DFT results

Q: What does PET-OMat-S (machine-learned potential) give for Al3PAsSb (space group C222) (remark: without LO-TO splitting)?
A: The highest phonon wavenumber at q = 0 (without LO–TO splitting) is 388 cm^-1.

Q: What does PET-OMat-S (machine-learned potential) give for tetragonal ordered ZnSe0.5S0.5 (space group #115) (2 + 2 superlattice)?
A: The mean atomic volume is 21.9 Å^3/atom.